At the HSE06 on r²SCAN geometries level, an O atom (bonded to 3 In; to 3 In and 1 Ga without the defect; 2.94 Å from the defect) at an O vacancy (charge +2; the missing O was bonded to 2 In and 1 Ga; nearest metals In at 2.5 Å, Ga at 3.0 Å, In at 3.0 Å, Zn at 3.1 Å and In at 3.3 Å) in reduced-density amorphous InGaZnO₄ (ρ = 5.53 g cm⁻³) (remark: such values missed their lab check; a learned potential made the glass) shows a C_Q(¹⁷O) of -4.12 MHz.